[SCAN] ZrTi₂TaVN₅ in No. 44 (remark: doubtful: it includes the strain energy of another functional's geometry): formation energy = -1.6 eV per atom
[PET-MAD-S 1.6 (machine-learned potential)] In₃Ga₂AlAs₆ in No. 156: formation energy = -0.4 eV per atom
[DFT-LDA] Ca2Si2As3Br3 in Cm (remark: doubtful: it includes the strain energy of another functional's geometry): formation energy = -0.8 eV per atom
[DFT (PBE)] InGa₄As₄P in No. 82 (remark: doubtful: it includes the strain energy of another functional's geometry): formation energy = -0.3 eV per atom